Calculated properties

compound, symmetry, method, magnetic moment per atom [μB/atom]
orthorhombic LiBiO2 (lithium bismuth oxide), Ibam, r2SCAN+D4, 0.0
tetragonal Lu5ScGa10O24 (lutetium scandium gallium oxide), I4122, r2SCAN, 0.0
monoclinic YNb3N6 (yttrium niobium nitride), Cm, r2SCAN, 0.0
orthorhombic BaMo2As2 (barium molybdenum arsenide), Immm, r2SCAN, 0.0
tetragonal CuKrI, P4/nmm, r2SCAN+D4, 0.0
LiGaCl4, P21/c, r2SCAN, 0.0
orthorhombic ordered CsTe0.5Se1.5, Pnma, r2SCAN+rVV10, 0.0
hexagonal AuPbGe (gold lead germanide), P63mc, r2SCAN+rVV10, 0.0
TiP4, C2/c, r2SCAN, 0.0
tetragonal BaCN2, -, r2SCAN+rVV10, 0.0
rhombohedral HfGeN2, R3m, r2SCAN+rVV10, 0.0
monoclinic Na2ZrTeO6, P21/c, r2SCAN, 0.0